Q: What does PBEsol ΔSCF on r2SCAN geometries give for a carbon–hydrogen defect pair (C(i)–H(i)) in diamond cubic silicon (charge -1, atom: Si with 1 C at 1.88 Å and 2 Si at 2.30 to 2.31 Å, 1.9 Å from the defect) (remark: such values missed their lab check; one k-point can split like atoms by about 0.3 eV; the frozen core may make Si's shifts 10 to 20% too large)?
A: The Si 2p XPS chemical shift relative to the defect-free host is -0.82 eV.

Q: What does rev-vdW-DF2 give for HCOO adsorbed on Ru(0001) precovered with 1.3 PhEt per nm² (1.59 nm² cell, PhEt: ethylbenzene) (remark: this method missed its lab check on clean surfaces; the clean surface's cell may differ in width)?
A: The weakening of adsorption relative to the clean surface (positive if weaker) is -0.08 eV.

Task: estimate the r2SCAN+rVV10//rev-vdW-DF2 result for the reaction Mo(C2H5)Cp2Cl* → MoCp2Cl* + C2H5* on Mo(110) (remark: the same calculation in rev-vdW-DF2 missed its lab check; a lower path, on which other bonds change too, may exist).
Answer: intrinsic activation energy of the surface step, from the adsorbed reactant 0.91 eV

Task: estimate the ωB97M-V//ωB97X-D3(BJ) result for the gas-phase dissociation IrMe(CO)3⁻ → IrMe(CO)2⁻ + CO (remark: not checked against measurements).
Answer: energy of dissociation at 0 K 1.43 eV

Task: estimate the PBEsol + Landauer transport result for the bcc Mo(001) / Si-terminated C11b MoSi2(001) junction (layers bottom-up, max. strain 0.8%, close-packed directions parallel) (remark: the same calculation in r2SCAN missed its lab check on sharp joins of pure metals; an idealized interface; may not be converged; sensitive to the cell, as the crystal has few channels).
Answer: areal resistance 8.93 fΩ m², mean electron reflection probability for incidence from the lower Mo 93.8 %, mean electron reflection probability for incidence from the upper MoSi2 46.2 % and ballistic Landauer conductance per unit area 0.07842 ×10¹⁵ S/m²

Q: What does r2SCAN+rVV10 give for calcium and tantalum co-doped GaN, rocksalt phase, at 8.33% and 4.17% of the cation sites, respectively (relaxed lattice parameters and positions (zero stress), one Ga42Ca4Ta2N48 SQS, no configurational averaging) (remark: not checked against measurements)?
A: The cell parameter a is 4.288 angstrom.

Task: estimate the scalar-relativistic r2SCAN result for the isolated neutral As–Nb diatomic system (energetically most favorable electronic state identified).
Answer: E_HOMO at R = 1.3 Å -3.49 eV, E_HOMO at R = 1.4 Å -3.91 eV, E_HOMO at R = 1.5 Å -4.18 eV, E_HOMO at R = 1.6 Å -4.19 eV, E_HOMO at R = 1.8 Å -4.60 eV and E_HOMO at R = 2 Å -4.84 eV

Q: What does RPBE//rev-vdW-DF2 give for the reaction Ta((CH3)3CN)(N(CH3)2)3(g) + 2 SiH3N(CH3)2(g) → TaSi2(s) + CH3C(CH2)CH3(g) + 4 CH3NCH2(g) + 2 HCN(g) + 15/2 H2(g) (remark: this method missed its lab check, putting depositions too far uphill)?
A: The electronic energy of reaction is 7.82 eV, the ΔG at 200 °C with each gas at 1 bar is -1.18 eV, the ΔG at 300 °C with each gas at 1 bar is -2.73 eV and the ΔG at 400 °C with each gas at 1 bar is -4.29 eV.